Q: What does r²SCAN give for one impact of a neutral 15 eV He atom on adsorbate-free W(100) (incident along the normal, on a line that passes 1.41 Å from W at the top and 1.74 Å from W at the top, slab at 0 K, at the moment of the greatest force on the projectile) (remark: not checked against measurements; one trajectory, not a mean)?
A: The potential energy U, with U = 0 for the slab at rest and the projectile infinitely far away is 14.50 eV.